DFT results

1. gaseous InMe2(NiPr2), name: (diisopropylamido)dimethylindium: ωB97M-V//ωB97X-D3(BJ) rms radius of the added electron's orbital at the anion equilibrium geometry 2.4 Å
2. gaseous RhCl(CO)2, name: dicarbonylchlororhodium: ωB97M-V//ωB97X-D3(BJ) rms radius of the added electron's orbital at the anion equilibrium geometry 1.8 Å
3. gaseous W(CO)3(NH3), name: amminetricarbonyltungsten: ωB97M-V//ωB97X-D3(BJ) rms radius of the added electron's orbital at the anion equilibrium geometry 2.6 Å
4. gaseous GaMe(NMe2)2, name: bis(dimethylamido)(methyl)gallium: ωB97M-V//ωB97X-D3(BJ) (remark: the ion is at best metastable) rms radius of the added electron's orbital at the anion equilibrium geometry 2.4 Å
5. gaseous Zn(GeH3)Cl, name: chloro(germyl)zinc: ωB97M-V//ωB97X-D3(BJ) rms radius of the added electron's orbital at the anion equilibrium geometry 2.4 Å
6. gaseous AlMe(SiMe3), name: methyl(trimethylsilyl)aluminium: ωB97M-V//ωB97X-D3(BJ) rms radius of the added electron's orbital at the anion equilibrium geometry 2.3 Å
7. gaseous AlMeEt, name: ethyl(methyl)aluminium: ωB97M-V//ωB97X-D3(BJ) rms radius of the added electron's orbital at the anion equilibrium geometry 2.2 Å
8. gaseous GaMe(OMe)2, name: dimethoxo(methyl)gallium: ωB97M-V//ωB97X-D3(BJ) rms radius of the added electron's orbital at the anion equilibrium geometry 2.1 Å
9. gaseous CFClBrI, name: bromochlorofluoroiodomethane: ωB97M-V//ωB97X-D3(BJ) rms radius of the added electron's orbital at the anion equilibrium geometry 2.2 Å
10. gaseous SiMe2(OtBu), name: (tert-butoxo)dimethylsilicon: ωB97M-V//ωB97X-D3(BJ) rms radius of the added electron's orbital at the anion equilibrium geometry 2.0 Å
11. gaseous Ga(NEt2)3, name: tris(diethylamido)gallium: ωB97M-V//ωB97X-D3(BJ) rms radius of the added electron's orbital at the anion equilibrium geometry 2.2 Å
12. gaseous AlMe2I, name: iododimethylaluminium: ωB97M-V//ωB97X-D3(BJ) rms radius of the added electron's orbital at the anion equilibrium geometry 2.3 Å